First-principles data

When an O atom (neighbours Ga at 1.93 Å (which has 4 O), Zn at 1.96 Å (3 O), In at 2.13 Å (5 O), In at 2.48 Å (5 O); 2.03 Å from the defect) at an O vacancy (charge +2; the missing O was bonded to 2 In and 1 Zn; nearest metals In at 1.9 Å, In at 2.3 Å, Zn at 2.4 Å, Ga at 3.4 Å and Ga at 3.5 Å) in am-InGaZnO4 (1 eV smearing, energy calibration from the experimental ZnO peak position) is calculated with r2SCAN with a full core hole (remark: such values missed their lab check; a learned potential made the glass; includes a lasting rearrangement of the glass), the E_onset (O K-edge, σ = 0.25 Mb) is 532.10 eV, the centroid energy of the O K-edge absorption spectrum between 528 and 548 eV is 538.25 eV, the O K-edge NEXAFS peak position (1st of 2) is 534.0 eV and the O K-edge photoabsorption peak location (no. 2 of 2) is 537.8 eV.